Simulation summary

r2SCAN+rVV10 run on perovskite (SrZrO3)_8 containing 4 substitutional Ba at Sr positions, single SQS, relaxed to zero stress (remark: not checked against measurements) finished: energy of formation from the perovskites, 0.5 SrZrO3 + 0.5 BaZrO3 = 61.6 meV per formula unit